{"formula": "Cd1 H2 O2", "sg": "P-3m1, no. 164", "case": "ultrathin sheet, 2-layer stack", "xc": "DFT-LDA", "energy of cleavage [J m⁻²]": 0.86}
{"formula": "L11 PtCu", "sg": "R-3m", "case": "(11-20) surface, 9.6 Å film", "xc": "DFT (PBE)", "average nearest-neighbor distance ⟨d_NN⟩ [Å]": 2.616, "height difference between the highest and lowest nuclei in the film [Å]": 8.020, "shortest interatomic contact [Å]": 2.583}
{"formula": "(001)-oriented Re1 S1 Te1 surface", "sg": "F-43m, no. 216", "case": "15.1 Å thick film", "xc": "DFT (PBEsol)", "average nearest-neighbor distance ⟨d_NN⟩ [Å]": 2.461, "height difference between the highest and lowest nuclei in the film [Å]": 13.19, "shortest interatomic contact [Å]": 2.269}
{"formula": "(11-20)-oriented Al1 As1 In1 Sb1 surface", "sg": "R3m, no. 160", "case": "6.5 Å thick film", "xc": "PBE+D3", "IP [eV]": 4.79}
{"formula": "manganese iridium cobalt germanide (Mn2IrCoGe2)", "sg": "P-6m2, no. 187", "case": "ruthenium substituting for iridium, 1 of 6 replaced", "xc": "DFT (PBEsol)", "substitutional energy [eV]": 0.12}
{"formula": "titanium silicide (TiSi)", "sg": "Cmmm, no. 65", "case": "(100) slab, 7.3 Å thick film", "xc": "BLYP", "electronic density of states near the Fermi level (within about 0.2 eV) [states/eV per atom]": 0.721}
{"formula": "Ca-La-Sn compound CaLaSn", "sg": "P63/mmc, no. 194", "case": "neutral lanthanum vacancy, 36-site supercell, all Δμ = 0 relative to the elemental phases", "xc": "DFT (PBE)", "formation enthalpy [eV]": 0.47}
{"formula": "Ga4C3", "sg": "R-3m", "xc": "DFT (PBE)", "a [Å]": 3.438, "lattice parameter c [Å]": 26.70}
{"formula": "(10-10)-oriented Cd2 S1 Se1 surface", "sg": "P63mc, no. 186", "case": "11.0 Å thick film", "xc": "HSE06@PBE", "calculated energy gap [eV]": 1.65}
{"formula": "C", "sg": "R-3m", "case": "sheet, 2 layers", "xc": "vdW-DF-cx", "energy of cleavage [J m⁻²]": 0.88}
{"formula": "chromium titanium zirconium nitride (CrTi2ZrN4)", "sg": "P1, no. 1", "case": "ruthenium substituting for titanium (site 2 of 2), 1 of 8 replaced", "xc": "DFT (PBE)", "remark": "doubtful: it includes the strain energy of another functional's geometry", "substitutional energy [eV]": 4.42}
{"formula": "B1 N1", "sg": "Fmm2, no. 42", "case": "ultrathin sheet, 5-layer stack", "xc": "rev-vdW-DF2", "electron affinity (EA) [eV]": 1.76, "experiment": "B1 N1 (cubic, F-43m): electron affinity -0.3 eV"}